First-principles data

Σ7 (321)[-111] symmetric tilt grain boundary in fcc Ir by GGA-PBEsol (remark: the same calculation in r2SCAN missed its lab check) -> interfacial energy of the grain boundary 1.681 J/m^2
asymmetric 21.8° grain boundary (1 -5 3)/(1 -17 5) (Σ21) in fcc Cu by RPBE (remark: not checked against measurements) -> specific grain boundary energy 0.65 J/m^2
the Σ41 (443)[1-10] symmetric tilt grain boundary in CsCl-type NiAl by r²SCAN (remark: not checked against measurements) -> specific grain boundary energy 0.971 J/m^2, ΔV/A 0.33 Å
the Σ3 (11-1)/(-1-15)[1-10] asymmetric tilt grain boundary in fcc Ag by RPBE (remark: the same calculation in r2SCAN missed its lab check; a lower structure may exist; may depend on the cell's size; the boundary is a wide layer) -> interfacial energy of the grain boundary 0.345 J/m^2
(22-45) twin boundary of MoP with the WC structure by r²SCAN (remark: not checked against measurements) -> specific grain boundary energy 1.899 J/m^2, ΔV/A 0.29 Å
the Σ21 (4-21)[11-2] symmetric tilt grain boundary in diamond-cubic C by r²SCAN (remark: not checked against measurements) -> interfacial energy of the grain boundary 4.295 J/m^2, ΔV/A 0.16 Å
monoclinic HfO2 with a (012) twin boundary by r²SCAN (remark: not checked against measurements; a lower structure may exist; may depend on the cell's size; the boundary is a wide layer) -> interfacial energy of the grain boundary 1.584 J/m^2, ΔV/A 0.61 Å
[001] symmetric tilt Σ25(710) grain boundary in fcc-Al by RPBE (remark: the same calculation in r2SCAN missed its lab check) -> interfacial energy of the grain boundary 0.470 J/m^2
(43-71) twin boundary of hexagonal close-packed Ru by RPBE (remark: the same calculation in r2SCAN missed its lab check) -> interfacial energy of the grain boundary 1.657 J/m^2
asymmetric 61.9° grain boundary (1 -5 5)/(-7 -1 1) (Σ17) in CsCl-type IrAl by RPBE (remark: not checked against measurements) -> specific grain boundary energy 1.39 J/m^2
Σ33 (714)[11-2] symmetric tilt grain boundary in diamond-cubic Si by r²SCAN (remark: not checked against measurements; may depend on the cell's size) -> interfacial energy of the grain boundary 0.602 J/m^2, ΔV/A 0.06 Å
the (10-13) twin boundary in WC-type WC by RPBE (remark: not checked against measurements) -> interfacial energy of the grain boundary 2.585 J/m^2
asymmetric (9 -1 2)/(0 1 -5) grain boundary with a misorientation of 91° in C11b MoSi2 by r²SCAN (remark: not checked against measurements) -> specific grain boundary energy 2.23 J/m^2
Σ3 (441)/(225)[1-10] asymmetric tilt grain boundary in rock-salt TiN by r²SCAN (remark: not checked against measurements) -> specific grain boundary energy 1.471 J/m^2, ΔV/A 0.36 Å
Σ7 (321)[-111] symmetric tilt grain boundary in bcc Ta by RPBE (remark: the same calculation in r2SCAN missed its lab check) -> interfacial energy of the grain boundary 1.148 J/m^2
Σ5 (210)[001] symmetric tilt grain boundary in rock-salt ZrN by r²SCAN (remark: not checked against measurements) -> specific grain boundary energy 1.931 J/m^2, ΔV/A 1.07 Å
Σ11(113)[1-10] STGB in bcc Nb by RPBE (remark: the same calculation in r2SCAN missed its lab check) -> interfacial energy of the grain boundary 1.078 J/m^2
(411) twin boundary in WSi2 with the C11b structure by RPBE (remark: not checked against measurements) -> interfacial energy of the grain boundary 1.804 J/m^2
the (10-13) twin boundary in WC-type TaN by RPBE (remark: not checked against measurements) -> interfacial energy of the grain boundary 1.903 J/m^2
(311) twin boundary in C54 TiSi2, with a the shortest axis and c the longest by r²SCAN (remark: not checked against measurements) -> specific grain boundary energy 1.215 J/m^2, ΔV/A 0.20 Å
Σ21 (541)[-111] symmetric tilt grain boundary in bcc Fe by RPBE (remark: the same calculation in r2SCAN missed its lab check) -> interfacial energy of the grain boundary 1.400 J/m^2
Σ9 (552)/(-1-12)[1-10] asymmetric tilt grain boundary in bcc W by GGA-PBEsol (remark: the same calculation in r2SCAN missed its lab check) -> interfacial energy of the grain boundary 2.717 J/m^2
Σ9 (114)[1-10] symmetric tilt grain boundary in bcc Mo by r²SCAN (remark: this method missed its lab check) -> specific grain boundary energy 2.092 J/m^2, ΔV/A 0.28 Å
asymmetric grain boundary in MnP-type NiSi with boundary planes (1 0 1) and (-5 -3 1) and a misorientation angle of 111° by RPBE (remark: not checked against measurements) -> specific grain boundary energy 0.98 J/m^2
rutile SnO2 (101)[010] symmetric tilt grain boundary by HSE (remark: not checked against measurements) -> interfacial energy of the grain boundary 0.140 J/m^2
the (11-23)[1-100] symmetric tilt grain boundary in hcp Hf by r²SCAN (remark: this method missed its lab check) -> specific grain boundary energy 0.938 J/m^2, ΔV/A 0.20 Å
Σ11 (113)[1-10] symmetric tilt grain boundary in rock-salt TiC by GGA-PBEsol (remark: not checked against measurements) -> interfacial energy of the grain boundary 1.311 J/m^2
β-Ga2O3 (-111) twin boundary by r²SCAN (remark: not checked against measurements) -> interfacial energy of the grain boundary 1.125 J/m^2, ΔV/A 0.66 Å
Σ33 (714)[11-2] symmetric tilt grain boundary in CsCl-type RhAl by r²SCAN (remark: not checked against measurements) -> specific grain boundary energy 1.673 J/m^2, ΔV/A 0.46 Å
symmetrical tilt grain boundary (30-32)[1-210] in hcp osmium by RPBE (remark: the same calculation in r2SCAN missed its lab check) -> interfacial energy of the grain boundary 1.925 J/m^2
Σ3 (771)/(113)[1-10] asymmetric tilt grain boundary in fcc Rh by RPBE (remark: the same calculation in r2SCAN missed its lab check) -> interfacial energy of the grain boundary 0.724 J/m^2
symmetric Σ11 coincidence site lattice boundary with boundary plane (113) and tilt axis [1-10] in face-centred cubic gold by GGA-PBEsol (remark: the same calculation in r2SCAN missed its lab check; sensitive to the k-points) -> interfacial energy of the grain boundary 0.174 J/m^2